crystal	space group	case	functional	remark	result
α-cristobalite SiO2(101) with 4.9 single silanols per nm²	-	reaction O-MoCl4* + H2O2 → O-MoCl3(OOH)* + HCl (co-reactant's ligand exchange; following O-H* + MoCl5 → O-MoCl4* + HCl; the grafted Mo is bonded to one O of the surface), 1.63 nm² cell	rev-vdW-DF2//r²SCAN+rVV10	r2SCAN+rVV10 missed its lab check on barriers; a lower path may exist; other bonds change too; the saddle may be that of another motion	activation energy of the reverse reaction starting from the adsorbed products 0.27 eV; overall energy barrier including desorption (largest rise from any state to a later one) 0.94 eV
β-Si3N4	P63/m	C on Si's site next to a vacancy of N, on the N site with 3 Si neighbours at a mean 1.73 Å, net spin 0 μB at charge +3 and 1 μB at charge +2	HSE06	one charge is never the lowest (negative U)	configuration coordinate displacement ΔQ for the +3/+2 transition 4.23 amu^½ Å; max. atomic displacement, +3/+2 0.54 Å
single nickel adatom at the B-type step edge, with its triangular microfacet, on magnesium (0001)	-	-	transition-state theory on RPBE with r²SCAN+rVV10's prefactor	the same calculation in r2SCAN+rVV10 missed its lab check on barriers; the adatom is metastable, as it's lower once it enters or rearranges the surface	rate constant k(25 °C) per path for terrace hops 1.2e+11 s⁻¹
non-crystalline In-Ga oxide of metal composition In:Ga = 3:1	-	In atom (bonded to 5 O; 2.55 Å from the defect) at interstitial H (charge -1; as a hydroxyl; nearest metals Ga at 2.4 Å, In at 2.4 Å, In at 2.5 Å, In at 2.7 Å and In at 3.5 Å)	LAK on r²SCAN geometries	such values missed their lab check, which had only other elements; a learned potential made the glass; metals trap two of the electrons, and in HSE06 such forms are almost never as stable as charge +1; includes a lasting rearrangement of the glass	quadrupole coupling constant C_Q of ¹¹⁵In -131 MHz
amorphous Ga-Zn oxide (Ga:Zn = 1:1)	-	O atom (bonded to 1 Ga and 2 Zn at 1.82 to 1.95 Å) (the 3rd highest in coupling of 3 such), defect-free, quenched sample 5	LAK on r²SCAN geometries	such values missed their lab check; a learned potential made the glass	¹⁷O C_Q 3.64 MHz
gas-phase ion-pair formation e⁻ + Nb(O)H(OiPr)2 → NbH(OiPr)2⁺ + O⁻ + e⁻	-	-	ωB97M-V//ωB97X-D3(BJ)	not checked against measurements	Eth (thermochemical, 0 K) 12.40 eV
non-crystalline InGaZnO4 formed by cooling at 3 kelvin per picosecond	-	O atom (bonded to 1 In, 1 Ga and 1 Zn; 3.83 Å from the defect) at an O vacancy with one H 3.7 Å away (charge -1; as H on metal; the missing O was bonded to 1 In, 1 Ga and 2 Zn; the metals nearest to the vacant site are Ga at 1.2 Å, Ga at 1.7 Å, Ga at 2.8 Å, Zn at 3.0 Å and In at 3.3 Å)	r2SCAN	such values missed their lab check; a learned potential made the glass; it may ionize in a larger cell; metals trap two of the electrons, and in HSE06 such forms are almost never as stable as charge +1	¹⁷O C_Q 4.99 MHz; asymmetry parameter η of the electric field gradient tensor 0.52
wurtzite beryllium oxide	P6_3mc, #186	rhenium substitutional on beryllium (ReBe)	DD-RSH-CAM	spin-orbit coupling matters here, and is left out; less sure for a partly filled d or f shell; the host's gap may be too wide	(1-/0) level relative to the valence band maximum 7.95 eV; (1-/0) level's depth below the conduction band minimum 3.71 eV; (4-/3-) level relative to the valence band maximum 9.96 eV; (4-/3-) level's depth below the conduction band minimum 1.70 eV; (5-/4-) level relative to the valence band maximum 10.27 eV; (5-/4-) level's depth below the conduction band minimum 1.40 eV